Simulation summary

When a Si dangling bond backed by two C and one N near the nitrided SiO$_{2}$/4H-SiC(11$\bar{2}$0) interface (interface 2, 0.7 Å inside the 4H-SiC) is calculated with TASK (remark: one site in one model; shallow levels aren't counted), the stable charge state at the VBM of 4H-SiC is 1 e and the equilibrium charge state at E$_{F}$ = E$_{C}$ in 4H-SiC is -1 e.